1. Fe2CdSiP (space group I4mm): MACE-MPA-0 (machine-learned potential) volume 14 A^3/atom